First-principles data

tetragonal TiMo2Au (No. 131), (0 0 1)-oriented surface / r²SCAN (remark: on (001), O next to Ti, H to Mo and Ti) / adsorption energy ΔE_ads of H2O dissociated into neighboring fragments, calculated with r2SCAN -2.55 eV